* ZnMe2 adsorbed on hydroxylated wurtzite ZnO(0001), with 5.6 bridging OH per nm², molecular adsorption, coverage 0.92 nm⁻²: HSE06-D3//r2SCAN+rVV10 (remark: not checked against measurements; the slab has an unscreened polarization field; at best metastable, as a reacted form is lower in r2SCAN+rVV10; a bond of the surface opens) binding energy to the surface (negative if bound) -1.06 eV